At the MS-B86bl level, HfScIr2 in P42/mmc (remark: doubtful: it includes the strain energy of another functional's geometry) shows a ΔE relative to the Fm$\bar{3}$m configuration of 3.771 meV atom⁻¹.
At the DFT-PBEsol level, Ti$_{2}$MnFe intermetallic in No. 123 (P4/mmm chemical order, 67% hetero-pairs) shows a ΔE relative to the Fm$\bar{3}$m configuration of -3.138 meV atom⁻¹.